Computed values

At the r2SCAN+U+rVV10 level, FeO5PdSb (P21, monoclinic) shows a largest atomic moment of 3.98 μB, a magnetisation of 0.00 T and a lead of parallel spins over the best other order of -90 meV per magnetic atom. According to r2SCAN+rVV10, the (3 2 0) surface plane of ordered Hg0.5Zn0.5S (Pna21, orthorhombic) has a surface energy of 0.47 J/m². According to r2SCAN, B3CsF12Mg (R-3, rhombohedral) (species: BF3) has an energy to give off solid BF3 of 0.35 eV per formula unit of BF₃ and a mass that the first step gives off as BF3 of 32.5 %. At the r2SCAN level, AlHf2O3 (P63/mmc, hexagonal) shows a formation energy of -2.70 eV per atom. According to r2SCAN, MnTcO3 (R3c) has a formation energy of -1.77 eV per atom. According to r2SCAN+U, AlCoO3 (P21/c, monoclinic) (no spin) has a density of 5.10 g/cm³. At the r2SCAN+rVV10 level, O6RhSbTe (P21, monoclinic) shows a formation energy of -1.26 eV per atom. According to r2SCAN, AlMn2Pd (I4/mmm, tetragonal) (remark: the magnetic order is undecided) has a largest atomic moment of 3.89 μB, a magnetisation of 0.00 T, a size of the spin polarisation at Fermi level of 0.00 % and a lead of parallel spins over the best other order of -3 meV per magnetic atom. According to r2SCAN+rVV10, Ni2Cr2Se5 (C2/m) has a formation energy of -0.61 eV per atom. In the lab, N4Si3 (γ, spinel, Fd-3m) shows a band gap of 5.05 eV (direct). At the LDA level, willemite-II N4Si3 (I-43d, cubic) (compare: structure) shows a theoretical band gap in LDA of 3.98 eV. At the HSE06 level, KO9OsSr2Tc2 (I4/mmm, tetragonal) shows a theoretical band gap of 1.87 eV. According to r2SCAN+rVV10, Au2F6O2 (P-1, triclinic) has a density of 6.43 g/cm³, an energy above competing phases of -5 meV/atom and a cohesive energy of 2.81 eV/atom. At the r2SCAN+rVV10 level, NdTe3Ti (Pnma, orthorhombic) (remark: 4f moments left out; the magnetic order is undecided) shows a net magnetic moment of 0.20 μB per atom. According to r2SCAN+rVV10, N6SnW3Zr (P-3, trigonal) has a density of 9.86 g/cm³, a cohesive energy of 6.53 eV/atom and a states at Fermi level of 0.051 per eV per atom. At the r2SCAN level, GeSc3 (Cmcm, orthorhombic) shows a bulk modulus of 72 GPa. According to r2SCAN+rVV10, Au2O5Ru (P21/c, monoclinic) has a volume of 12.0 Å³ per atom. At the HSE06 fit to orders, Monte Carlo level, Cr2O12Si5 (C2, monoclinic) (transition: Néel) shows a Néel temperature by the fit to orders in HSE06 of 169 K. According to r2SCAN+rVV10, Ga3P4 (P21) (no spin) has a density of 4.04 g/cm³, a cohesive energy of 3.73 eV/atom and a states at Fermi level of 0.025 per eV per atom. At the r2SCAN+rVV10 level, Fe3Mn4Sb3 (P-3m1, trigonal) shows a volume of 17.6 Å³ per atom. At the r2SCAN level, O5Ru2Zn2 (C2/m, monoclinic) shows a volume of 10.7 Å³ per atom. According to r2SCAN+rVV10, CuNi4Se5 (Pmma) has a net magnetic moment of 0.00 μB per atom. According to r2SCAN, NSc7 (R-3m, rhombohedral) has a net magnetic moment of 0.05 μB per atom. At the HSE06 level, O6Os2Sr (P-31m, trigonal) shows a theoretical least direct gap of 2.47 eV. In experiments on AlO4P (berlinite (trigonal), P3121), the density is 2.62 g/cm³ (from lattice parameters). According to r2SCAN, AlO4P (Cc, monoclinic) has a density of 2.15 g/cm³, an energy above competing phases of 203 meV/atom and a cohesive energy of 5.71 eV/atom. According to r2SCAN, Ge5Pt3 (C2/m, monoclinic) has a net magnetic moment of 0.00 μB per atom. According to r2SCAN+U, FeO5ScZn2 (P63/mmc, hexagonal) has a formation energy of -2.29 eV per atom. According to r2SCAN+rVV10, S5TaY2 (C2/m, monoclinic) has a density of 5.50 g/cm³, an energy above competing phases of 92 meV/atom, a cohesive energy of 5.93 eV/atom and a states at Fermi level of 0.12 per eV per atom. In the lab, SiTe2 (phase not stated) shows a density of 4.39 g/cm³. At the r2SCAN+rVV10 level, SiTe2 (I-42d, tetragonal) shows a density of 4.73 g/cm³ and a cohesive energy of 3.35 eV/atom. According to r2SCAN+rVV10, Cu2RuTe3 (Pca21, orthorhombic) has a formation energy of -0.13 eV per atom. At the r2SCAN level, Sr2TiSiO6 (I41/amd) shows a density of 5.32 g/cm³, an energy above competing phases of 127 meV/atom and a cohesive energy of 6.22 eV/atom. At the r2SCAN+U level, Fe2O15Ti6 (Pmm2, orthorhombic) shows a formation energy of -2.86 eV per atom. According to r2SCAN+rVV10, Cd3ZnSe4 (P-43m) has a density of 5.57 g/cm³, an energy above competing phases of 9 meV/atom and a cohesive energy of 2.80 eV/atom.